Simulation summary

[DD-PBE0 on HSE06 geometries] diamond cubic silicon in Fd-3m, vacancy–S defect pair (v_Si–S_Si), -1 charge state, S = 1/2, symmetry close to Cs (remark: sensitive to the k-mesh): total spin population on the S atoms = 0.01 electrons, total spin population on the Si atoms = 0.99 electrons